Simulation summary

LAK ΔSCF on r2SCAN geometries run on amorphous InGaZnO4 of low density (4.75 g/cm³), In atom (neighbours O at 2.10, 2.12, 2.15, 2.16, 2.23 and 2.56 Å; nearest metal Ga at 3.09 Å; 2.56 Å from the defect) at interstitial H (charge +1; as a hydroxyl; nearest metals Zn at 2.5 Å, In at 2.6 Å, Zn at 2.6 Å, In at 2.8 Å and In at 3.0 Å) (remark: not checked against measurements; a learned potential made the glass; without the cell's charged background, about 0.2 eV higher per unit of positive charge) finished: In 3d binding energy relative to the average for indium in the defect-free film = 0.34 eV